DFT results

When BiInO4 [P2/c] is calculated with r2SCAN+rVV10, the crystal density is 8.28 g/cm3, the energy relative to the most stable decomposition products is 21 meV per atom and the atomisation energy per atom is 4.10 eV per atom. We ran r2SCAN+rVV10 on the (20-1) monoclinic V3Nb5S20 surface [Cm] and found that its surface energy per unit area is 0.20 J/m². We ran HSEsol on monoclinic SnCd7Ag16Si8S32 [Cm] and found that its formation energy per atom is -0.56 eV per atom. When α-Ta2C [P-3m1] is calculated with DFT (r2SCAN), the B0 is 273 GPa. When trigonal Al16MnTi16Hf15 [P-3m1] is calculated with DFT (r2SCAN), the formation energy per atom is -0.33 eV per atom. We ran DFT (r2SCAN) on the (100) orthorhombic SnHfO4 surface [Cmmm] and found that its CO adsorption energy (r2SCAN) is -0.52 eV. We ran r2SCAN0 on BaBiHf7O16 [P1] and found that its maximum on-site magnetic moment is 0.13 μB and its magnetisation μ0M is 0.04 T. We ran DFT (r2SCAN) on the (221) surface of VRh3 [Pm-3m] and found that its electron work function is 4.62 eV. We ran r2SCAN+U on a neutral O vacancy in CuCrSbO6 [P42nm] and found that its change in total supercell magnetisation on introducing a vacancy is 2 μB. Experiment gives Bi2BaO6 (P-31m) an optical gap of 2.6 eV (diffuse reflectance). We ran GW (G₀W₀@r2SCAN) on trigonal Bi2BaO6 [P-31m] (start: r²SCAN) and found that its theoretical band gap is 3.34 eV. We ran r2SCAN+rVV10 on NiFe2O4 [P4122] and found that its cell volume per atom is 10.1 A^3/atom. When monoclinic MnGeBr4 [C2/m] is calculated with r2SCAN+U+rVV10, the theoretical band gap is 2.93 eV. When the (10-110) rhombohedral Hf5N4 surface [R-3m] is calculated with DFT (r2SCAN) (remark: on (1 0 −1 10), next to Hf), the r2SCAN energy of H2O fragments coadsorbed on neighboring sites is -3.36 eV. When tetragonal CrCaO4 [I41/amd] is calculated with hybrid DFT (HSE06), the HSE06 Fermi surface complexity factor for electrons is 0.9, the smallest principal electron effective mass (HSE06) is 1.29 m_e, the maximum eigenvalue of the electron effective mass tensor at the HSE06 level is 1.43 m_e, the smallest HSE06-calculated vertical energy difference between the electron band and the next band near the CB edge is 0.38 eV, the assured Nv*K* for electrons (HSE06) is 0.9 and the assured conduction-band density of states effective mass at the HSE06 level is 1.32 m_e. When the (10-14) rhombohedral DyKTe2 surface [R-3m] is calculated with r2SCAN+rVV10 (remark: 4f levels left out), the semilocal EA is 3.22 eV and the ionisation energy I at the semilocal level is 4.62 eV. We ran DFT (r2SCAN) on the (001) orthorhombic Rh2O3 surface [Pbcn] and found that its surface energy per unit area is 1.89 J/m².